First-principles data

## gas-phase dissociation MoO2Cl2(thf)⁺ (in loosely held pieces) → MoO2Cl2 + THF⁺, thf: tetrahydrofuran
ωB97M-V//ωB97X-D3(BJ) results
remark: not checked against measurements
ΔE of dissociation at 0 K: 0.43 eV

## gas-phase dissociation Mn(OH)(Me-amd)⁺ → Mn(Me-amd)⁺ + OH, Me-amd: N,N'-dimethylacetamidinato
ωB97M-V//ωB97X-D3(BJ) results
remark: not checked against measurements
ΔE of dissociation at 0 K: 3.10 eV